DFT results

InP3 (R-3m) | DFT-r2SCAN (remark: metallic, and in good metals electrons carry most of the heat) | Wiedemann–Franz estimate of κe at T = 300 K: 9.5 W/(m·K) | B/G ratio: 2.15 | longitudinal elastic wave velocity (vl): 4.76 km/s | vt: 2.55 km/s | mean sound velocity vm: 2.85 km/s | Debye characteristic temperature: 310 K | minimum lattice contribution to the thermal conductivity: 0.74 W/(m·K)
Co3Pt5 (P4/mmm) | DFT-r2SCAN (remark: metallic, and in good metals electrons carry most of the heat) | electronic thermal conductivity at 300 K from the Wiedemann–Franz law (PBEsol): 160 W/(m·K) | B/G ratio: 2.43 | longitudinal elastic wave velocity (vl): 4.63 km/s | vt: 2.39 km/s | mean sound velocity vm: 2.67 km/s | Debye characteristic temperature: 331 K | minimum lattice contribution to the thermal conductivity: 0.91 W/(m·K)
Mg4Pt2GaGe (P-6m2) | DFT-r2SCAN (remark: metallic, and in good metals electrons carry most of the heat) | electronic thermal conductivity at 300 K from the Wiedemann–Franz law (PBEsol): 75 W/(m·K) | B/G ratio: 1.67 | longitudinal elastic wave velocity (vl): 4.90 km/s | vt: 2.83 km/s | mean sound velocity vm: 3.14 km/s | Debye characteristic temperature: 359 K | minimum lattice contribution to the thermal conductivity: 0.87 W/(m·K)
Ti3Mn2Pt (P4/mmm) | DFT-r2SCAN (remark: metallic, and in good metals electrons carry most of the heat) | Wiedemann–Franz estimate of κe at T = 300 K: 62 W/(m·K) | B/G ratio: 2.41 | longitudinal elastic wave velocity (vl): 5.90 km/s | vt: 3.05 km/s | mean sound velocity vm: 3.41 km/s | Debye characteristic temperature: 423 K | minimum lattice contribution to the thermal conductivity: 1.2 W/(m·K)
Dy5Ni2Sb (I4/mcm) | DFT-r2SCAN (remark: metallic, and in good metals electrons carry most of the heat) | Wiedemann–Franz estimate of κe at T = 300 K: 3.8 W/(m·K) | B/G ratio: 2.78 | longitudinal elastic wave velocity (vl): 3.34 km/s | vt: 1.65 km/s | mean sound velocity vm: 1.85 km/s | Debye characteristic temperature: 191 K | minimum lattice contribution to the thermal conductivity: 0.44 W/(m·K)
Ta2W4Mo (R-3m) | DFT-r2SCAN (remark: metallic, and in good metals electrons carry most of the heat) | Wiedemann–Franz estimate of κe at T = 300 K: 140 W/(m·K) | B/G ratio: 2.26 | longitudinal elastic wave velocity (vl): 5.07 km/s | vt: 2.68 km/s | mean sound velocity vm: 2.99 km/s | Debye characteristic temperature: 351 K | minimum lattice contribution to the thermal conductivity: 0.90 W/(m·K)
LaHfP2 (R-3m) | DFT-r2SCAN (remark: metallic, and in good metals electrons carry most of the heat) | Wiedemann–Franz estimate of κe at T = 300 K: 39 W/(m·K) | B/G ratio: 1.62 | longitudinal elastic wave velocity (vl): 5.26 km/s | vt: 3.06 km/s | mean sound velocity vm: 3.39 km/s | Debye characteristic temperature: 360 K | minimum lattice contribution to the thermal conductivity: 0.80 W/(m·K)
ScNi4Si (Cmmm) | DFT-r2SCAN (remark: metallic, and in good metals electrons carry most of the heat) | Wiedemann–Franz estimate of κe at T = 300 K: 48 W/(m·K) | B/G ratio: 2.13 | longitudinal elastic wave velocity (vl): 6.62 km/s | vt: 3.56 km/s | mean sound velocity vm: 3.97 km/s | Debye characteristic temperature: 510 K | minimum lattice contribution to the thermal conductivity: 1.4 W/(m·K)
Ir2ZnAl (P4/mmm) | DFT-r2SCAN (remark: metallic, and in good metals electrons carry most of the heat) | Wiedemann–Franz estimate of κe at T = 300 K: 250 W/(m·K) | B/G ratio: 1.96 | longitudinal elastic wave velocity (vl): 5.26 km/s | vt: 2.90 km/s | mean sound velocity vm: 3.23 km/s | Debye characteristic temperature: 405 K | minimum lattice contribution to the thermal conductivity: 1.1 W/(m·K)
MgTiNi4 (F-43m) | DFT-r2SCAN (remark: metallic, and in good metals electrons carry most of the heat) | Wiedemann–Franz estimate of κe at T = 300 K: 24 W/(m·K) | B/G ratio: 2.10 | longitudinal elastic wave velocity (vl): 6.41 km/s | vt: 3.46 km/s | mean sound velocity vm: 3.87 km/s | Debye characteristic temperature: 498 K | minimum lattice contribution to the thermal conductivity: 1.4 W/(m·K)
La7Pt5 (C2/m) | DFT-r2SCAN (remark: metallic, and in good metals electrons carry most of the heat) | Wiedemann–Franz estimate of κe at T = 300 K: 6.0 W/(m·K) | B/G ratio: 3.92 | longitudinal elastic wave velocity (vl): 2.93 km/s | vt: 1.28 km/s | mean sound velocity vm: 1.44 km/s | Debye characteristic temperature: 138 K | minimum lattice contribution to the thermal conductivity: 0.32 W/(m·K)
HfNiCuSi2 (I-4m2) | DFT-r2SCAN (remark: metallic, and in good metals electrons carry most of the heat) | Wiedemann–Franz estimate of κe at T = 300 K: 62 W/(m·K) | B/G ratio: 1.98 | longitudinal elastic wave velocity (vl): 5.84 km/s | vt: 3.20 km/s | mean sound velocity vm: 3.57 km/s | Debye characteristic temperature: 445 K | minimum lattice contribution to the thermal conductivity: 1.2 W/(m·K)
Ca3Al4Sn2 (P-62m) | DFT-r2SCAN (remark: metallic, and in good metals electrons carry most of the heat) | Wiedemann–Franz estimate of κe at T = 300 K: 26 W/(m·K) | B/G ratio: 1.67 | longitudinal elastic wave velocity (vl): 5.13 km/s | vt: 2.96 km/s | mean sound velocity vm: 3.28 km/s | Debye characteristic temperature: 340 K | minimum lattice contribution to the thermal conductivity: 0.74 W/(m·K)
Ti2NbIr (Ama2) | DFT-r2SCAN (remark: metallic, and in good metals electrons carry most of the heat) | Wiedemann–Franz estimate of κe at T = 300 K: 8.5 W/(m·K) | B/G ratio: 2.70 | longitudinal elastic wave velocity (vl): 5.47 km/s | vt: 2.72 km/s | mean sound velocity vm: 3.06 km/s | Debye characteristic temperature: 361 K | minimum lattice contribution to the thermal conductivity: 0.95 W/(m·K)
Ti3Mo2Ni (P4/mmm) | DFT-r2SCAN (remark: metallic, and in good metals electrons carry most of the heat) | Wiedemann–Franz estimate of κe at T = 300 K: 20 W/(m·K) | B/G ratio: 5.76 | longitudinal elastic wave velocity (vl): 5.42 km/s | vt: 2.04 km/s | mean sound velocity vm: 2.31 km/s | Debye characteristic temperature: 279 K | minimum lattice contribution to the thermal conductivity: 0.87 W/(m·K)
HfIr2Zn (P4/mmm) | DFT-r2SCAN (remark: metallic, and in good metals electrons carry most of the heat) | Wiedemann–Franz estimate of κe at T = 300 K: 70 W/(m·K) | B/G ratio: 2.61 | longitudinal elastic wave velocity (vl): 4.50 km/s | vt: 2.27 km/s | mean sound velocity vm: 2.54 km/s | Debye characteristic temperature: 305 K | minimum lattice contribution to the thermal conductivity: 0.82 W/(m·K)